SrTiO3–SrSnO3 perovskite superlattice with (110) orientation, 1/1 periodicity in cation planes, mechanically free, P21 space group, pseudocubic axes chosen so that a ≤ b by PBEsol (remark: the same calculation in r2SCAN+rVV10 missed its lab check; omits the quantum motion that keeps real SrTiO3 non-polar) → ω_soft (E ∥ a) 95 cm-1, soft-mode frequency along the b axis 95 cm-1, frequency of the c-polarised soft phonon 141 cm-1, soft-mode share of the a-axis lattice permittivity 0.15, soft-mode fraction of the ionic dielectric tensor component ε_ion,bb 0.10, soft-mode fraction of the ionic dielectric tensor component ε_ion,cc 0.26
CaTiO3–CaHfO3 perovskite superlattice with (001) orientation, 1/1 periodicity in cation planes, mechanically free, P21 space group, pseudocubic axes chosen so that a ≤ b by PBEsol (remark: the same calculation in r2SCAN+rVV10 missed its lab check; the cell is polar, so this may be a frozen ferroelectric's response) → ω_soft (E ∥ a) 95 cm-1, soft-mode frequency along the b axis 142 cm-1, frequency of the c-polarised soft phonon 171 cm-1, soft-mode share of the a-axis lattice permittivity 0.11, soft-mode fraction of the ionic dielectric tensor component ε_ion,bb 0.14, soft-mode fraction of the ionic dielectric tensor component ε_ion,cc 0.12
rutile-type TiO2 with 1 Be and 1 W substituted on the Ti sublattice per 16-formula-unit cell, energetically most favorable arrangement found, stress-free (P1), referred to the ideal rutile cell with a ≤ b by r²SCAN+rVV10 (remark: this method missed its lab check; the rutile cell is partly reconstructed; the rutile cell can't hold a distortion that may lower it; the cell is polar, so this may be a frozen ferroelectric's response; undoped rutile TiO2 comes out much too soft) → ω_soft (E ∥ a) 170 cm-1, soft-mode frequency along the b axis 160 cm-1, frequency of the c-polarised soft phonon 79 cm-1, soft-mode share of the a-axis lattice permittivity 0.46, soft-mode fraction of the ionic dielectric tensor component ε_ion,bb 0.31, soft-mode fraction of the ionic dielectric tensor component ε_ion,cc 0.35
rutile TiO2 with 1 Ti replaced by Pb and 2 interstitial hydrogen in a supercell of 16 formula units, energetically most favorable arrangement found, stress-free (P1), referred to the ideal rutile cell with a ≤ b by PBEsol (remark: the same calculation in r2SCAN+rVV10 missed its lab check; the rutile cell can't hold a distortion that may lower it; the cell is polar, so this may be a frozen ferroelectric's response; undoped rutile TiO2 comes out much too soft) → ω_soft (E ∥ a) 54 cm-1, soft-mode frequency along the b axis 47 cm-1, frequency of the c-polarised soft phonon 68 cm-1
defective BaZrO3 in the perovskite structure with 1 Ba vacancy and 1 Zr-site W per 8 f.u., most favorable arrangement found, cell and ions relaxed, space group R3m, referred to pseudo-cubic axes a ≤ b ≤ c by LDA (remark: the same calculation in r2SCAN+rVV10 missed its lab check) → ω_soft (E ∥ a) 112 cm-1, soft-mode frequency along the b axis 112 cm-1, frequency of the c-polarised soft phonon 112 cm-1, soft-mode share of the a-axis lattice permittivity 0.12, soft-mode fraction of the ionic dielectric tensor component ε_ion,bb 0.12, soft-mode fraction of the ionic dielectric tensor component ε_ion,cc 0.12
Ti-site co-substituted CaTiO3 perovskite (1 In + 1 Ta, 8-f.u. cell), lowest-energy configuration found, zero stress, space group P1, pseudocubic axes with a ≤ b ≤ c by PBEsol (remark: the same calculation in r2SCAN+rVV10 missed its lab check; the cell is polar, so this may be a frozen ferroelectric's response) → ω_soft (E ∥ a) 75 cm-1, soft-mode frequency along the b axis 119 cm-1, frequency of the c-polarised soft phonon 75 cm-1, soft-mode share of the a-axis lattice permittivity 0.50, soft-mode fraction of the ionic dielectric tensor component ε_ion,bb 0.24, soft-mode fraction of the ionic dielectric tensor component ε_ion,cc 0.46
BaZrO3 in the perovskite structure with 1 Ga and 1 F substituting for Zr and O, respectively, per 8 f.u., lowest-energy configuration found, zero stress, space group P1, pseudocubic axes with a ≤ b ≤ c by LDA (remark: the same calculation in r2SCAN+rVV10 missed its lab check; functionals disagree on whether it's polar; the cell is polar, so this may be a frozen ferroelectric's response; its symmetry isn't settled) → ω_soft (E ∥ a) 118 cm-1, soft-mode frequency along the b axis 118 cm-1, frequency of the c-polarised soft phonon 111 cm-1, soft-mode share of the a-axis lattice permittivity 0.14, soft-mode fraction of the ionic dielectric tensor component ε_ion,bb 0.17, soft-mode fraction of the ionic dielectric tensor component ε_ion,cc 0.25
perovskite BaZrO3 with 1 Sc for Zr and 1 Ta for Zr in 8 formula units, lowest arrangement found, stress-free, space group P2/m, pseudocubic axes a ≤ b ≤ c by PBEsol (remark: the same calculation in r2SCAN+rVV10 missed its lab check; its symmetry isn't settled) → ω_soft (E ∥ a) 101 cm-1, soft-mode frequency along the b axis 106 cm-1, frequency of the c-polarised soft phonon 108 cm-1, soft-mode share of the a-axis lattice permittivity 0.11, soft-mode fraction of the ionic dielectric tensor component ε_ion,bb 0.49, soft-mode fraction of the ionic dielectric tensor component ε_ion,cc 0.36
perovskite BaZrO3 with 1 Al for Zr and 1 interstitial H in 8 formula units, lowest arrangement found, stress-free, space group Pm, pseudocubic axes a ≤ b ≤ c by r²SCAN+rVV10 (remark: this method missed its lab check; functionals disagree on whether it's polar; its symmetry isn't settled) → ω_soft (E ∥ a) 120 cm-1, soft-mode frequency along the b axis 122 cm-1, frequency of the c-polarised soft phonon 115 cm-1, soft-mode share of the a-axis lattice permittivity 0.26, soft-mode fraction of the ionic dielectric tensor component ε_ion,bb 0.19, soft-mode fraction of the ionic dielectric tensor component ε_ion,cc 0.20
rutile-type TiO2 with 4 Mg and 8 Sb substituted on the Ti sublattice per 12-formula-unit cell, lowest-energy config. found, stress = 0, SG P42/mnm, ideal rutile axes a ≤ b by r²SCAN+rVV10 (remark: this method missed its lab check; undoped rutile TiO2 comes out much too soft) → ω_soft (E ∥ a) 272 cm-1, soft-mode frequency along the b axis 272 cm-1, frequency of the c-polarised soft phonon 492 cm-1, soft-mode share of the a-axis lattice permittivity 0.18, soft-mode fraction of the ionic dielectric tensor component ε_ion,bb 0.18, soft-mode fraction of the ionic dielectric tensor component ε_ion,cc 0.94
Ruddlesden-Popper-type Ba3Hf2O7, (001) film at -2% biaxial strain, space group Ccce, the ideal Ruddlesden-Popper cell's axes a ≤ b by LDA (remark: the same calculation in r2SCAN+rVV10 missed its lab check; r2SCAN+rVV10 missed a lab check of how strain shifts anatase's soft mode) → ω_soft (E ∥ a) 120 cm-1, soft-mode frequency along the b axis 120 cm-1, frequency of the c-polarised soft phonon 141 cm-1, soft-mode share of the a-axis lattice permittivity 0.14, soft-mode fraction of the ionic dielectric tensor component ε_ion,bb 0.14, soft-mode fraction of the ionic dielectric tensor component ε_ion,cc 0.20
Ca-substituted rocksalt BaO (2 Ca_Ba per 16-f.u. cell), one quasi-random cell, stress-free, space group Fmm2, pseudocubic axes a ≤ b ≤ c by LDA (remark: the same calculation in r2SCAN+rVV10 missed its lab check; functionals disagree on whether it's polar; the cell is polar, so this may be a frozen ferroelectric's response) → ω_soft (E ∥ a) 33 cm-1, soft-mode frequency along the b axis 33 cm-1, frequency of the c-polarised soft phonon 136 cm-1, soft-mode share of the a-axis lattice permittivity 0.38, soft-mode fraction of the ionic dielectric tensor component ε_ion,bb 0.38, soft-mode fraction of the ionic dielectric tensor component ε_ion,cc 0.19